Calculated properties

Measurements on AlAs (zincblende, F-43m) find an electron affinity of 3.51 eV (298 K). r2SCAN+D4 predicts that a (10-10) slab of WZ aluminium arsenide (6.9 Å film) has an electron affinity of 3.78 eV.
PBE predicts that the (11-20) surface of InAuSb2 (space group R3m) (9.0 Å film) has a work function of 4.66 eV.
PBEsol predicts that a (010) slab of orthorhombic GaAl₂P₂As (space group Imm2, orthorhombic) (9.8 Å film) has a calculated band gap of 0.74 eV.
Measurements on bulk SiC (2H, P63mc) find a band gap of 3.33 eV (indirect, exciton gap). PBE+D3 predicts that a (10-10) slab of 2H-carborundum (10.7 Å film, hydrogen-capped) has a calculated band gap of 2.87 eV.
r2SCAN+D3(BJ)+SOC predicts that NbWS3Se (space group P1) has a density of states within about 0.4 eV of the Fermi level of 0.420 states/eV per atom.
PBEsol gives a substitutional lead impurity at the indium site (PbIn) in tetragonal InGa₃Al₂N₆ (indium gallium aluminum nitride) (space group P-4m2, tetragonal) (1 in 4) a substitution energy of 2.39 eV.
RPBE predicts that tetragonal PtAu intermetallic (space group P4/mmm, tetragonal) has a Drude plasma energy (mean over directions) of 6.962 eV, a Drude plasma energy (in the basal plane) of 7.178 eV, a Drude plasma energy (along c) of 6.509 eV, a resistivity times mean free path, ρλ (mean over directions) of 7.798 10⁻¹⁶ Ω m², a resistivity times mean free path, ρλ (in the basal plane) of 7.123 10⁻¹⁶ Ω m² and a resistivity times mean free path, ρλ (along c) of 9.621 10⁻¹⁶ Ω m².
PBEsol predicts that a (110) slab of cubic Cs₂SiF₆ (caesium hexafluorosilicate) (space group Fm-3m, cubic) (6.3 Å film) has an ionization potential of 7.85 eV.
In the lab, Fe0.5Ni0.5 (alloy, Fm-3m) shows a saturation moment per atom of 1.56 μB (single crystal, 300 K, disordered, volume magnetization). r2SCAN+rVV10 gives L10 FeNi (space group P4/mmm, tetragonal) a magnetic moment of 1.72 μB/atom.
r2SCAN gives Ca substituting for K in K2TaNbO6 (space group Fm-3m) (1 in 8) (remark: doubtful: the cell's symmetry or starting geometry may have kept it from a lower structure) a mean distance from the doped site to its 12 nearest neighbours of 2.758 Å.
PBEsol gives a neutral vacancy on the cadmium sublattice (VCd) in tetragonal MgCdGe₂As₄ (space group I-4, tetragonal) (32-atom cell, from the pure elements) (remark: doubtful: it includes the strain energy of another functional's geometry) a formation energy of 2.46 eV.
r2SCAN predicts that the (11-20) surface of PdSe (space group P63/mmc) (3.8 Å film) has a density of states within about 0.4 eV of the Fermi level of 0.897 states/eV per atom.